rev-vdW-DF2 predicts that MoHCp(CO)3 adsorbed on Mo(110) precovered with 11.4 H per nm² (A = 1.75 nm²) (remark: it may split as it lands) has a shortest bond from adsorbate Mo to surface Mo of 2.75 Å, a shortest bond from adsorbate C to surface Mo of 2.11 Å, a shortest bond from adsorbate O to surface Mo of 2.13 Å, a shortest bond from adsorbate H to surface Mo of 1.89 Å, a longest Mo-C bond length within the adsorbate of 2.37 Å and a longest C-C bond length within the adsorbate of 1.43 Å.